First-principles data

gas-phase dissociative electron attachment e⁻ + Pt(MeCp)HMe2 → PtHMe2 + MeCp⁻ by ωB97M-V//ωB97X-D3(BJ) (remark: not checked against measurements) => 0 K thermochemical threshold energy 1.76 eV
gas-phase dissociative ionization e⁻ + SnMe2(OMe)2 → SnMe(OMe)2 + CH3⁺ + 2 e⁻ by CCSD(T)//ωB97X-D3(BJ) (remark: not checked against measurements) => 0 K thermochemical threshold energy 12.76 eV
dissociative electron attachment to TaCl4(N,N'-dimethylacetamidinate) in the gas phase, giving TaCl4⁻ + the neutral N,N'-dimethylacetamidinyl radical, Me-amd: N,N'-dimethylacetamidinato by r2SCAN-D4//ωB97X-D3(BJ) (remark: not checked against measurements; a ground state's spin is unsure) => 0 K thermochemical threshold energy 2.24 eV
gas-phase dissociative electron attachment e⁻ + Ge(OH)(OtBu) → Ge(OtBu) + OH⁻ by CCSD(T)//ωB97X-D3(BJ) (remark: not checked against measurements) => 0 K thermochemical threshold energy 2.77 eV
gas-phase dissociative electron attachment e⁻ + ScEt2(NH2) → ScEt2⁻ + NH2 by B2GP-PLYP-D3(BJ)//ωB97X-D3(BJ) (remark: not checked against measurements) => 0 K thermochemical threshold energy 3.70 eV
gas-phase reaction e + GaCl2(NiPr2) → GaCl2 + NiPr2⁺ + 2e with rearrangement of the cation by r2SCAN-D4//ωB97X-D3(BJ) (remark: not checked against measurements) => 0 K thermochemical threshold energy 7.62 eV
gas-phase ion-pair formation e⁻ + PH(NEtMe)2 → P(NEtMe)2⁺ + H⁻ + e⁻ by r2SCAN-D4//ωB97X-D3(BJ) (remark: not checked against measurements) => 0 K thermochemical threshold energy 7.76 eV
gas-phase dissociative ionization e⁻ + VCl3(NHMe) → VCl3 + NHMe⁺ (rearranged) + 2 e⁻ by CCSD(T)//ωB97X-D3(BJ) (remark: not checked against measurements; some of this molecule's thresholds have a large triples correction) => 0 K thermochemical threshold energy 9.12 eV
gas-phase dissociative electron attachment e⁻ + MnCp(CO)2(PH3) → Mn(CO)2(PH3)⁻ + Cp by ωB97M-V//ωB97X-D3(BJ) (remark: not checked against measurements; the double hybrid and the other functionals disagree; spin-contaminated) => 0 K thermochemical threshold energy 3.70 eV
gas-phase dissociative ionization e⁻ + Cu(acac)(NMe3) → Cu(acac)⁺ + NMe3 + 2 e⁻, acac: acetylacetonato by r2SCAN-D4//ωB97X-D3(BJ) (remark: not checked against measurements; the double hybrid and the other functionals disagree) => 0 K thermochemical threshold energy 8.70 eV
the gas-phase dissociative electron attachment e⁻ + BCpMe2 → BCpMe⁻ + CH3 by PBE0-D3(BJ)//ωB97X-D3(BJ) (remark: not checked against measurements) => 0 K thermochemical threshold energy 2.86 eV
gas-phase dissociative ionization e⁻ + Hf(OMe)4(SMe2) → Hf(OMe)3(SMe2)⁺ + OCH3 + 2 e⁻ by B2GP-PLYP-D3(BJ)//ωB97X-D3(BJ) (remark: not checked against measurements) => 0 K thermochemical threshold energy 9.24 eV